Computed values

We ran rev-vdW-DF2 on the reaction Si2* → 2 Si* on Ru(0001) (remark: this method missed its lab check; an adsorbate's atoms are at most weakly bonded to each other) and found that its ETS − EIS, with the adsorbed reactant as initial state is 0.22 eV.